First-principles data

Calculations on a (001) slab of BaSr2TiO5 (Immm) (outermost layer Sr, subsurface 2 O) with DFT-r2SCAN yield an outer atoms move out from slab middle (Sr) of -0.19 Å.